Calculated properties

Crystal, System, Method, Remark, Result
amorphous Al2O3 with 7.2 F per nm², "reaction MoCl5 → MoCl4* + Cl*, 1.11 nm² cell", r2SCAN+rVV10, one patch of a glass that a learned potential made; the saddle may be that of another motion; the slab has a lower form, Mo-F distance at the transition state (a bond that the reaction forms) 2.11 Å; Cl-Al distance at the transition state (a bond that the reaction forms) 2.31 Å; Mo-Cl distance at the transition state (a bond that the reaction breaks) 3.90 Å; lower bound on the transition state's imaginary frequency 24 cm-1
clean Cu(111), "reaction Mo(NtBu)2(NMe2)2 → C12H29MoN4* + H* (by C-H scission; Mo(NtBu)2(NMe2)2 = bis(tert-butylimido)bis(dimethylamido)molybdenum), at a gas pressure of 10 Pa, in a 1.48 nm² simulation cell", transition-state theory on optB88-vdW//r2SCAN+rVV10, r2SCAN+rVV10 missed its lab check on sticking probabilities; assumes that the H is carried off, "log10 of the net rate per site in s⁻¹, ignoring competing reactions (150 °C) 0.3; log10 of the net rate per site in s⁻¹, ignoring competing reactions (250 °C) -0.7; log10 of the net rate per site in s⁻¹, ignoring competing reactions (350 °C) -1.3; log10 of the net rate per site in s⁻¹, ignoring competing reactions (450 °C) -1.7"
non-crystalline HfO₂ with 6.7 surface OH groups per square nanometer, "ZrCl4 adsorbed on a full inhibitor layer of aniline (bound by aniline + OH* → C6H6N* + H2O; 4.2 per nm²), less one molecule per cell,, at a gas pressure of 10 Pa, in a 1.19 nm² simulation cell", transition-state theory on ωB97M-V//r2SCAN+rVV10, not checked against measurements; one patch of a glass that a learned potential made; with estimated vibrations, "log10 of the equilibrium fractional coverage by the intact molecule, ignoring reactions (250 °C) 0.0"
clean Ru(0001), "reaction Ru(acac)2(CO)2 → Ru(acac)2(CO)* + CO* (Ru(acac)2(CO)2 = bis(acetylacetonato)dicarbonylruthenium) at a full inhibitor layer of acetic acid (bound by AcOH → C2H3O2* + ½ H2; 7.6 per nm²), less one molecule per cell,, at a gas pressure of 10 Pa, in a 1.57 nm² simulation cell", transition-state theory on rev-vdW-DF2//r2SCAN+rVV10, "not checked against measurements; a higher saddle may lie on the way; from a constrained structure, not a true saddle; the inhibitors move aside, over an unknown barrier; the product can fall back, so it assumes a further step that takes 1 s; the top may be a constrained point on the way into the layer; with estimated vibrations", "log10 of the net rate per site in s⁻¹, ignoring competing reactions (150 °C) -28.8; log10 of the net rate per site in s⁻¹, ignoring competing reactions (250 °C) -26.4; log10 of the net rate per site in s⁻¹, ignoring competing reactions (350 °C) -24.6"
bare β-Mo2N(001), "reaction Hf(NMe2)4 → C8H23HfN4* + H* (by C-H scission, on the surface's metal atoms; Hf(NMe2)4 = tetrakis(dimethylamido)hafnium), at a gas pressure of 10 Pa, in a 1.44 nm² simulation cell", transition-state theory on optB88-vdW//r2SCAN+rVV10, r2SCAN+rVV10 missed its lab check on sticking probabilities; assumes that the H is carried off; its electronic state is in doubt; r2SCAN+rVV10's magnetism here may be an artefact; the slab has a lower form, "log10 of the net rate per site in s⁻¹, ignoring competing reactions (150 °C) 4.1; log10 of the net rate per site in s⁻¹, ignoring competing reactions (250 °C) 4.1; log10 of the net rate per site in s⁻¹, ignoring competing reactions (350 °C) 4.0; log10 of the net rate per site in s⁻¹, ignoring competing reactions (450 °C) 4.0"
clean NiAl(110), "reaction HfCp(NMe2)3 → Hf(NMe2)3* + C5H5* (HfCp(NMe2)3 = (cyclopentadienyl)tris(dimethylamido)hafnium), at a gas pressure of 10 Pa, in a 0.92 nm² simulation cell", transition-state theory on r2SCAN+rVV10, this method missed its lab check on sticking probabilities; a lower path may exist; crowded by its periodic images; with estimated vibrations, "log10 of the net rate per site in s⁻¹, ignoring competing reactions (150 °C) -13.8; log10 of the net rate per site in s⁻¹, ignoring competing reactions (250 °C) -12.4; log10 of the net rate per site in s⁻¹, ignoring competing reactions (350 °C) -11.3; log10 of the net rate per site in s⁻¹, ignoring competing reactions (450 °C) -10.7"
amorphous SiO2 with 4.1 OH per nm², "reaction O-H* + Cu(hfac)2 → O-Cu(hfac)* + Hhfac (Cu(hfac)2 = bis(hexafluoroacetylacetonato)copper), 2.90 nm² cell, gas at 10 Pa", transition-state theory on rev-vdW-DF2//r2SCAN+rVV10, this method missed its lab check on sticking probabilities; one patch of a glass that a learned potential made; the slab has a lower form, "log10 of the net rate per site in s⁻¹, ignoring competing reactions (150 °C) -0.6; log10 of the net rate per site in s⁻¹, ignoring competing reactions (250 °C) -0.9; log10 of the net rate per site in s⁻¹, ignoring competing reactions (350 °C) -1.1; log10 of the net rate per site in s⁻¹, ignoring competing reactions (450 °C) -1.3"
"hydroxylated monoclinic ZrO2(-111), with 4.5 bridging OH per nm², carrying the product of O-H* + MoCp2H2 → O-MoH2(C5H5)* + CpH", "reaction MoH2(C5H5)* + H2 → MoH3(C5H5)* + H* (with that H on an atom that held the fragment), 1.33 nm² of surface per supercell", rev-vdW-DF2//r2SCAN+rVV10, not checked against measurements, reaction energy (from the separated reactants to the adsorbed products) -0.43 eV
"a-Si₂N₂O surface with 1.7 NH₂ nm⁻², 3.4 OH nm⁻² and 3.4 NH nm⁻²", "bis(cyclopentadienyl)ruthenium adsorbed, 1.18 nm² of surface per supercell", rev-vdW-DF2//r2SCAN+rVV10, not checked against measurements; one patch of a glass that a learned potential made; the slab has a lower form, molecular adsorption energy (negative if bound) -0.68 eV
clean TiN(100), "Mo(CO)6 adsorbed on a full inhibitor layer of acetic acid (bound by AcOH → C2H3O2* + ½ H2; 5.6 per nm²), less one molecule per cell,, 1.78 nm² of surface per supercell", transition-state theory on r2SCAN+rVV10, not checked against measurements; with estimated vibrations, Arrhenius activation energy of molecular desorption (250 °C) 0.98 eV; log10 of the prefactor of molecular desorption in s⁻¹ (250 °C) 19.7; log10 of the rate constant of molecular desorption in s⁻¹ (150 °C) 8.0; log10 of the rate constant of molecular desorption in s⁻¹ (250 °C) 10.3; log10 of the rate constant of molecular desorption in s⁻¹ (350 °C) 11.8
H-covered Si₀.₅Ge₀.₅(100)-(2×1) in which both atoms of every dimer carry one H each, "reaction Ge-H* + MoO2Cl2 → Ge-(MoO2Cl2·H)*, at a gas pressure of 10 Pa, in a 1.22 nm² simulation cell", transition-state theory on rev-vdW-DF2//r2SCAN+rVV10, "this method missed its lab check on sticking probabilities; one random arrangement of the alloy; the product can fall back, so it assumes a further step that takes 1 s; with estimated vibrations", "log10 of the net rate per site in s⁻¹, ignoring competing reactions (150 °C) -12.7; log10 of the net rate per site in s⁻¹, ignoring competing reactions (250 °C) -12.8; log10 of the net rate per site in s⁻¹, ignoring competing reactions (350 °C) -12.9; log10 of the net rate per site in s⁻¹, ignoring competing reactions (450 °C) -13.0"
Si(100)-(2×1) with one Si–NH₂ and one Si–H per dimer and all Si–NH₂ sites along the same edge of the row, "reaction [C4H9S]* + MoCl5 → Cl* + [C4H9S]MoCl4 at a full inhibitor layer of butanethiol (bound by BuSH + NH2* → C4H9S* + NH3; 3.4 per nm²), 1.18 nm² of surface per supercell", optB88-vdW//r2SCAN+rVV10, not checked against measurements, reaction energy (from the separated reactants to the adsorbed products) -1.30 eV; reaction energy (from the separated reactants to the separated products) -0.24 eV
amorphous MoO₃ with 4.1 × 10¹⁴ OH/cm² (model of Mo native oxide), "reaction O-H* + Ru(EtCp)(NC4H4) → O-Ru(NC4H4)* + EtCpH (Ru(EtCp)(NC4H4) = (ethylcyclopentadienyl)(pyrrolyl)ruthenium), at a gas pressure of 10 Pa, in a 1.46 nm² simulation cell", transition-state theory on rev-vdW-DF2//r2SCAN+rVV10, this method missed its lab check on sticking probabilities; one patch of a glass that a learned potential made, "log10 of the net rate per site in s⁻¹, ignoring competing reactions (150 °C) -6.5; log10 of the net rate per site in s⁻¹, ignoring competing reactions (250 °C) -4.4; log10 of the net rate per site in s⁻¹, ignoring competing reactions (350 °C) -3.8; log10 of the net rate per site in s⁻¹, ignoring competing reactions (450 °C) -3.5"
"amorphous TiO2 with 4.1 OH per nm², carrying the product of O-H* + Ru(chd)(CO)3 → O-Ru(CO)3(chd·H)*", "H2 adsorbed, at a gas pressure of 10 Pa, in a 1.46 nm² simulation cell", transition-state theory on HSE06-D3(BJ)//r2SCAN+rVV10, not checked against measurements; one patch of a glass that a learned potential made, "log10 of the equilibrium fractional coverage by the intact molecule, ignoring reactions (250 °C) -8.2"
"hydroxylated hexagonal La2O3(0001), with 10.0 OH per nm²", "tricarbonyl(trimethylenemethane)ruthenium adsorbed on a full inhibitor layer of butanethiol (bound by BuSH + OH* → C4H9S* + H2O; 5.8 per nm²), 1.20 nm² cell, gas at 10 Pa", transition-state theory on optB88-vdW//r2SCAN+rVV10, "not checked against measurements; the slab has a lower form; the surface has many forms, and lower ones may exist; with estimated vibrations", "log10 of the equilibrium fractional coverage by the intact molecule, ignoring reactions (250 °C) -9.9"
wurtzite CoO(0001) with 5.7 bridging OH per nm² (a model of cobalt's native oxide), "reaction MoO2Cl2 → MoO2Cl* + Cl* at a full inhibitor layer of butylphosphonic acid (bound by BuPO3H2 → PC4H10O3* + H*; 2.8 per nm²), less one molecule per cell,, 1.40 nm² cell", r2SCAN+rVV10, "the inhibitors move aside, over an unknown barrier", reacting Mo-O distance at the transition state 2.72 Å; reacting Cl-Co distance at the transition state 2.20 Å; reacting Mo-Cl distance at the transition state 3.35 Å
bare W(110), "reaction Mo(cht)(CO)3 → Mo(cht)(CO)2* + CO* (Mo(cht)(CO)3 = tricarbonyl(cycloheptatriene)molybdenum) at a full inhibitor layer of ethanol (bound by EtOH → C2H5O* + ½ H2; 6.7 per nm²), less one molecule per cell,, 1.48 nm² cell", r2SCAN+rVV10, "not checked against measurements; a higher saddle may lie on the way; a spectator ligand has slipped on or left its metal; from a constrained structure, not a true saddle; the reference layer relaxed to a lower form", "transition-state energy (relative to the separated reactants) 1.60 eV; activation barrier (from the adsorbed state) 2.14 eV; shift of the transition-state energy by the inhibitor (inhibited less uninhibited surface, each at its best site) 7.68 eV"
"AlN(0001), with NH2 on three in four of the top Al atoms and NH3 on the rest, carrying the product of N-H* + MoO2Br2 → N-MoO2Br* + HBr", "H2 adsorbed, 1.00 nm² cell", optB88-vdW//r2SCAN+rVV10, not checked against measurements; the polar slab has an unscreened field; the precursor's own reaction is doubtful, molecular adsorption energy (negative if bound) -0.11 eV
bare Co(0001), "reaction C5H7O2* + H2O → Hacac + OH* at a full inhibitor layer of acetylacetone (enol) (bound by Hacac → C5H7O2* + ½ H2; 2.7 per nm²), 1.47 nm² cell, gas at 10 Pa", transition-state theory on rev-vdW-DF2//r2SCAN+rVV10, r2SCAN+rVV10 missed its lab check on layers' densities and losses; a higher saddle may lie on the way; the loss may only thin the layer, "log10 of the net rate per site in s⁻¹, ignoring competing reactions (150 °C) -4.1; log10 of the net rate per site in s⁻¹, ignoring competing reactions (250 °C) -3.1; log10 of the net rate per site in s⁻¹, ignoring competing reactions (350 °C) -2.5; log10 of the net rate per site in s⁻¹, ignoring competing reactions (450 °C) -2.0"
"Cu₂O(100) bearing 5.6 bridging OH per nm², as a model of copper's native oxide, with the product of MoOF₄ reacting at O-H* to give O-MoOF₃* and HF", "reaction MoOF3* + H2 → MoHF3(OH)*, at a gas pressure of 10 Pa, in a 1.43 nm² simulation cell", transition-state theory on optB88-vdW//r2SCAN+rVV10, "not checked against measurements; the precursor's own reaction is doubtful; the product can fall back, so it assumes a further step that takes 1 s; with estimated vibrations", "log10 of the net rate per site in s⁻¹, ignoring competing reactions (150 °C) -25.9; log10 of the net rate per site in s⁻¹, ignoring competing reactions (250 °C) -23.2; log10 of the net rate per site in s⁻¹, ignoring competing reactions (350 °C) -21.3; log10 of the net rate per site in s⁻¹, ignoring competing reactions (450 °C) -20.0"
"amorphous WO3 with 4.1 OH per nm² (a model of tungsten's native oxide), carrying the product of O-H* + Ru(C6H6)(chd) → O-Ru(C6H6)(chd·H)*", "reaction Ru(C6H6)(chd·H)* + H2 → RuH(C6H6)* + chd·H2, 1.46 nm² cell, gas at 10 Pa", transition-state theory on optB88-vdW//r2SCAN+rVV10, not checked against measurements; a lower path may exist; one patch of a glass that a learned potential made; other bonds change too; with estimated vibrations, "log10 of the net rate per site in s⁻¹, ignoring competing reactions (150 °C) -2.2; log10 of the net rate per site in s⁻¹, ignoring competing reactions (250 °C) -1.0; log10 of the net rate per site in s⁻¹, ignoring competing reactions (350 °C) -0.1; log10 of the net rate per site in s⁻¹, ignoring competing reactions (450 °C) 0.6"
pristine Cu(111) compared to a-SiO₂ with a surface OH density of 4.1 per nm², "initial uptake of Si(NCO)4 with no inhibitor, precursor supplied at 10 Pa", transition-state theory on r2SCAN+rVV10 (no better than guessing on published processes), "this method missed its lab check on sticking probabilities; first steps on ideal surfaces, not a film's selectivity; one patch of a glass that a learned potential made; the limits are for a further step that takes 1 s or no time; the reference surface relaxed to a lower form; the slab has a lower form; this approach missed its lab check on selectivity; uptake on Cu(111) may be too high", lower limit of log10 of the uptake rate on Cu(111) over that on SiO2 (350 °C) -1.3; upper limit of log10 of the uptake rate on Cu(111) over that on SiO2 (350 °C) 0.5
"amorphous Si₃N₄, surface groups: 4.3 NH₂/nm² + 4.3 NH/nm²", "reaction N-H* + Ir(MeCp)(chd) → N-Ir(chd)* + MeCpH (Ir(MeCp)(chd) = (1,3-cyclohexadiene)(methylcyclopentadienyl)iridium), 1.16 nm² of surface per supercell", r2SCAN+rVV10, not checked against measurements; includes a surface proton's move; its edge-sharing tetrahedra may be unusually reactive; one patch of a glass that a learned potential made; the slab has a lower form, reaction energy (from the separated reactants to the adsorbed products) 0.21 eV; reaction energy (from the separated reactants to the separated products) 0.83 eV; desorption energy of the gaseous product 0.61 eV
clean Rh(111), "tricarbonyl(trimethylenemethane)ruthenium adsorbed on a full inhibitor layer of aniline (bound by aniline → C6H6N* + ½ H2; 3.0 per nm²), 0.99 nm² of surface per supercell", r2SCAN+rVV10, not checked against measurements; r2SCAN+rVV10's magnetism here may be an artefact, molecular adsorption energy (negative if bound) -0.80 eV